Simulation summary

crystal & symmetry & case & method & remark & result \\
\hline
TaTe2 (tantalum ditelluride) & P6_3/mmc, hexagonal & - & rSCAN & - & electronic density of states near the Fermi level (within about 0.2 eV) 0.722 states/eV per atom \\
Hf2P3I3 & Pm & sheet, 1 layer & PBEsol & - & electronic density of states near the Fermi level (within about 0.2 eV) 0.223 states/eV per atom \\
TaP & P-6m2 & (11-20) surface, 9.9 Å film & PBEsol & - & electronic density of states near the Fermi level (within about 0.2 eV) 0.486 states/eV per atom \\
delafossite PdCoO2 & R-3m & - & PBE & doubtful & electronic density of states near the Fermi level (within about 0.2 eV) 0.206 states/eV per atom \\
CrMoCN & P3m1 & (11-20) surface, 8.4 Å film & PBE & doubtful & electronic density of states near the Fermi level (within about 0.2 eV) 0.539 states/eV per atom \\
LuYOsAg & F-43m, cubic & (110) slab, 4.8 Å thick & PBEsol & - & electronic density of states near the Fermi level (within about 0.2 eV) 0.588 states/eV per atom \\
costibite cobalt antimony sulfide & - & (100) slab, 7.2 Å thick & PBE & - & electronic density of states near the Fermi level (within about 0.2 eV) 0.801 states/eV per atom \\
rock salt lanthanum monoselenide & - & - & r2SCAN & - & electronic density of states near the Fermi level (within about 0.2 eV) 0.602 states/eV per atom; avg. Fermi velocity vF 6.887 10⁵ m/s \\
delafossite PtCoO2 & - & (11-20) slab, 4.2 Å thick & PBEsol & - & electronic density of states near the Fermi level (within about 0.2 eV) 0.889 states/eV per atom \\
Nb2GaC (niobium gallium carbide) & P6_3/mmc, hexagonal & (10-10) slab, 8.0 Å thick & LDA & - & electronic density of states near the Fermi level (within about 0.2 eV) 0.664 states/eV per atom \\
RuNiAl3 & I4mm, tetragonal & (100) slab, 7.6 Å thick & PBE & - & electronic density of states near the Fermi level (within about 0.2 eV) 0.506 states/eV per atom \\
hcp nickel & P6_3/mmc, hexagonal & (10-10) slab, 8.6 Å thick & PBE & - & electronic density of states near the Fermi level (within about 0.2 eV) 1.887 states/eV per atom; spin polarization ratio near the Fermi energy -81.24 %; maximum site-projected spin moment 0.697 μ_B \\